{"compound": "low-density amorphous InGaZnO4 (5.24 g/cm³)", "system": "In atom (with a share of the trapped electrons; neighbours O at 2.05, 2.10, 2.15 and 2.22 Å; nearest metal In at 2.81 Å; 5.82 Å from the defect) at an O vacancy holding one H (charge -1; as H on metal; the missing O was bonded to 2 Ga and 1 Zn; nearest metals Ga at 1.8 Å, Zn at 2.0 Å, Ga at 2.8 Å, Zn at 3.1 Å and Zn at 3.6 Å)", "method": "DFT-r2SCAN", "remark": "not checked against measurements; a learned potential made the glass; it may ionize in a larger cell; metals trap two of the electrons, and in HSE06 such forms are almost never as stable as charge +1; without the cell's charged background, about 0.2 eV higher per unit of positive charge; with the core hole its sign may differ", "initial-state In 1s core-level binding energy shift relative to the In average in the defect-free film [eV]": -0.32, "In 1s BE shift (initial state only, same atom, defective minus pristine) [eV]": -0.29}
{"compound": "am-In2O3", "system": "In atom (bonded to 5 O; 2.51 Å from the defect) at interstitial H (charge +1; as a hydroxyl; nearest metals In at 2.5 Å, In at 2.5 Å, In at 2.7 Å, In at 2.8 Å and In at 2.9 Å)", "method": "DFT-r2SCAN", "remark": "not checked against measurements; a learned potential made the glass; without the cell's charged background, about 0.2 eV higher per unit of positive charge; with the core hole its sign may differ", "initial-state In 1s core-level binding energy shift relative to the In average in the defect-free film [eV]": -0.07, "In 1s BE shift (initial state only, same atom, defective minus pristine) [eV]": 0.17}
{"compound": "amorphous In-Ga oxide (In:Ga = 1:1)", "system": "In atom (with a share of the trapped electrons; neighbours O at 2.12, 2.34, 2.34, 2.40 and 2.43 Å; nearest metal In at 2.93 Å; 4.24 Å from the defect) at interstitial H (charge -1; as a hydroxyl; nearest metals Ga at 2.5 Å, In at 2.6 Å, Ga at 2.8 Å, In at 3.2 Å and In at 3.3 Å)", "method": "DFT-r2SCAN", "remark": "not checked against measurements; a learned potential made the glass; metals trap two of the electrons, and in HSE06 such forms are almost never as stable as charge +1; without the cell's charged background, about 0.2 eV higher per unit of positive charge; with the core hole its sign may differ", "initial-state In 1s core-level binding energy shift relative to the In average in the defect-free film [eV]": 0.27, "In 1s BE shift (initial state only, same atom, defective minus pristine) [eV]": 0.16}
{"compound": "amorphous In-Ga-Zn oxide (In:Ga:Zn = 5:1:6)", "system": "In atom (bonded to 5 O; 2.96 Å from the defect) at interstitial H (charge -1; as H on metal; nearest metals Zn at 1.7 Å, In at 2.0 Å, In at 2.8 Å, In at 3.0 Å and Zn at 3.1 Å)", "method": "DFT-r2SCAN", "remark": "not checked against measurements; a learned potential made the glass; usually not the lowest form at this charge; without the cell's charged background, about 0.2 eV higher per unit of positive charge; with the core hole its sign may differ", "initial-state In 1s core-level binding energy shift relative to the In average in the defect-free film [eV]": 0.56, "In 1s BE shift (initial state only, same atom, defective minus pristine) [eV]": 0.05}